DFT results

## monoclinic ZrSSe (No. 10)
PBE+D3(BJ) results
density: 4.835 g/cm³
mean distance to the nearest neighbour: 2.600 Å
lattice constant a: 5.913 Å
lattice constant b: 3.688 Å
lattice constant c: 6.373 Å
β of the conventional cell: 91.10 °

## tetragonal Sr2HfSnO6 (No. 123)
DFT-PBEsol results
density: 6.919 g/cm³
mean distance to the nearest neighbour: 2.201 Å
lattice constant a: 4.096 Å
lattice constant c: 8.130 Å
mean distance from the Sn site to its 6 nearest neighbours: 2.037 Å

## cubic CsCuMoS4 (No. 216)
DFT-r2SCAN results
density: 2.651 g/cm³
mean distance to the nearest neighbour: 2.479 Å
lattice constant a: 10.18 Å
mean distance from the Cu site to its 4 nearest neighbours: 2.226 Å

## KScPb2O6 (Amm2)
DFT-PBE results
density: 6.160 g/cm³
mean distance to the nearest neighbour: 2.186 Å
lattice constant a: 8.547 Å
lattice constant b: 5.965 Å
lattice constant c: 6.287 Å
mean distance from the Pb site to its 4 nearest neighbours: 2.150 Å